| Crystal | System | Functional | Remark | Quadrupole coupling C_Q of ⁷¹Ga [MHz] |
|---|---|---|---|---|
| low-density a-InGaZnO4 model with ρ = 5.24 g·cm⁻³ | Ga atom (bonded to 4 O at 1.84 to 1.89 Å), defect-free, quenched sample 1 | HSE06 on r2SCAN geometries | such values missed their lab check; a learned potential made the glass | 13.0 |